## FeNiB2 [Pmn21], +2.25% shear strain between [001] and [010]
optB88-vdW results
calculated energy band gap: 0.00 eV

## KHF2 [I4/mcm], +2.4% biaxial strain in the (110) plane, other dimensions held
LDA results
average nearest-neighbor distance: 1.530 Å
shortest K–X distance (X in the first shell): 2.682 Å
maximum distance from K to its first-shell neighbors: 2.702 Å

## TiMoN2 [P-6m2], (0001) biaxial strain, ε = -1%
TPSS results
average DOS within approximately ±0.2 eV of the Fermi level: 0.518 states/eV per atom

## CuZn3O4 [C2/m]
LDA results
a-axis lattice constant: 9.849 Å
unit cell dimension b: 2.895 Å
lattice parameter c: 5.314 Å
crystallographic density D_x: 7.128 g/cm³
average nearest-neighbor distance: 2.009 Å
conventional-cell β: 95.49 deg